First-principles data

[rev-vdW-DF2] reaction RuOF4(g) + 2 NH3(g) → Ru(s) + N2(g) + H2O(g) + 4 HF(g) (remark: this method missed its lab check, putting depositions too far uphill): ΔEel for the reaction = -3.04 eV, free energy of reaction, ΔGr, at 200 °C and a partial pressure of 1 bar for each gas = -5.16 eV, free energy of reaction, ΔGr, at 300 °C and a partial pressure of 1 bar for each gas = -5.56 eV, free energy of reaction, ΔGr, at 400 °C and a partial pressure of 1 bar for each gas = -5.97 eV
[r2SCAN+rVV10//rev-vdW-DF2] reaction 1/2 [CoCl2]2(g) + 3 Si2Cl6(g) → CoSi(s) + 5 SiCl4(g) (remark: this method missed its lab check, putting depositions too far uphill): ΔEel for the reaction = -3.26 eV, free energy of reaction, ΔGr, at 200 °C and a partial pressure of 1 bar for each gas = -3.82 eV, free energy of reaction, ΔGr, at 300 °C and a partial pressure of 1 bar for each gas = -3.91 eV, free energy of reaction, ΔGr, at 400 °C and a partial pressure of 1 bar for each gas = -4.00 eV
[r2SCAN+rVV10//rev-vdW-DF2] reaction Mo(N(CH3)2)4(g) + 2 NH3(g) → Mo(s) + 2 CH3NCH2(g) + 4 CH3NH2(g) (remark: this method missed its lab check, putting depositions too far uphill): ΔEel for the reaction = 1.34 eV, free energy of reaction, ΔGr, at 200 °C and a partial pressure of 1 bar for each gas = -1.18 eV, free energy of reaction, ΔGr, at 300 °C and a partial pressure of 1 bar for each gas = -1.68 eV, free energy of reaction, ΔGr, at 400 °C and a partial pressure of 1 bar for each gas = -2.18 eV
[rev-vdW-DF2] reaction 3/2 RuSi(s) + Ru(dmbd)(CO)3(g) → 3/2 SiO2(s) + 5/2 Ru(s) + 13/2 C(s) + 5/2 CH4(g), dmbd: 2,3-dimethylbutadiene (remark: this method missed its lab check, putting depositions too far uphill): ΔEel for the reaction = -8.80 eV, free energy of reaction, ΔGr, at 200 °C and a partial pressure of 1 bar for each gas = -8.98 eV, free energy of reaction, ΔGr, at 300 °C and a partial pressure of 1 bar for each gas = -9.01 eV, free energy of reaction, ΔGr, at 400 °C and a partial pressure of 1 bar for each gas = -9.02 eV
[r2SCAN+rVV10//rev-vdW-DF2] reaction CoH(PF3)4(g) + 1/2 AlCl3(g) → Co(s) + 1/2 AlCl(g) + 4 PF3(g) + HCl(g) (remark: this method missed its lab check, putting depositions too far uphill): ΔEel for the reaction = 4.79 eV, free energy of reaction, ΔGr, at 200 °C and a partial pressure of 1 bar for each gas = 1.48 eV, free energy of reaction, ΔGr, at 300 °C and a partial pressure of 1 bar for each gas = 0.86 eV, free energy of reaction, ΔGr, at 400 °C and a partial pressure of 1 bar for each gas = 0.24 eV
[r2SCAN+rVV10//rev-vdW-DF2] the reaction Mo(CO)6(g) + Si2H6(g) → MoSi2(s) + 6 CO(g) + 3 H2(g) (remark: this method missed its lab check, putting depositions too far uphill): ΔEel for the reaction = 3.29 eV, free energy of reaction, ΔGr, at 200 °C and a partial pressure of 1 bar for each gas = -1.41 eV, free energy of reaction, ΔGr, at 300 °C and a partial pressure of 1 bar for each gas = -2.30 eV, free energy of reaction, ΔGr, at 400 °C and a partial pressure of 1 bar for each gas = -3.18 eV
[RPBE//rev-vdW-DF2] the reaction 21 CuAl2(s) + Cu(hfac)2(g) → 4/3 Al2O3(s) + 10/3 Al4C3(s) + 4 AlF3(s) + 22 CuAl(s) + H2(g), hfac: hexafluoroacetylacetonate (remark: this method missed its lab check, putting depositions too far uphill): ΔEel for the reaction = -42.80 eV, free energy of reaction, ΔGr, at 200 °C and a partial pressure of 1 bar for each gas = -40.77 eV, free energy of reaction, ΔGr, at 300 °C and a partial pressure of 1 bar for each gas = -40.23 eV, free energy of reaction, ΔGr, at 400 °C and a partial pressure of 1 bar for each gas = -39.68 eV
[optB88-vdW//rev-vdW-DF2] the reaction RhF6(g) + 3 Al(CH3)3(g) → Rh(s) + 3 Al(CH3)F2(g) + 6 CH3(g) (remark: this method missed its lab check, putting depositions too far uphill): ΔEel for the reaction = -4.97 eV, free energy of reaction, ΔGr, at 200 °C and a partial pressure of 1 bar for each gas = -8.94 eV, free energy of reaction, ΔGr, at 300 °C and a partial pressure of 1 bar for each gas = -9.66 eV, free energy of reaction, ΔGr, at 400 °C and a partial pressure of 1 bar for each gas = -10.36 eV